α-cristobalite BeF2 (P41212), (001) surface, 9.9 Å film | HSE12 | calculated band gap 9.59 eV
La4Zn2In(10-11) surface (#166), 8.9 Å thick film | DFT-HSE06 | work function 2.82 eV